DFT results

crystal & space group & case & method & result & observed \\
\hline
rock-salt PbSe & Fm-3m & +1.5% uniaxial strain along [001] & GGA-PBEsol & mass density 8.283 g/cm3; average distance from each atom to its closest neighbor 3.045 Å; shortest center-to-vertex distance in the Pb coordination polyhedron 3.045 Å; longest center-to-vertex distance in the Pb coordination polyhedron 3.094 Å; mean lateral strain ε_lat -0.113 % & unstrained PbSe (Fm-3m): density = 8.15 g/cm³ (300 K) \\
CsSn & No. 63 & - & GGA-PBEsol & mass density 4.393 g/cm3; average distance from each atom to its closest neighbor 3.387 Å; unit-cell parameter a 5.915 Å; unit cell dimension b 14.19 Å; c 4.533 Å; average distance from the Cs site to its 15 nearest neighbors 4.381 Å & - \\
In4P3As & P-4m2 & - & GGA-PBEsol & mass density 4.991 g/cm3; average distance from each atom to its closest neighbor 2.561 Å; unit-cell parameter a 4.197 Å; c 11.84 Å; average distance from the In site to its 4 nearest neighbors 2.568 Å & - \\
rock-salt ScAs & Fm-3m & - & GGA-PBEsol & mass density 5.008 g/cm3; average distance from each atom to its closest neighbor 2.709 Å; unit-cell parameter a 5.417 Å; average distance from the As site to its 6 nearest neighbors 2.709 Å & a = 5.487 Å (NaCl type) \\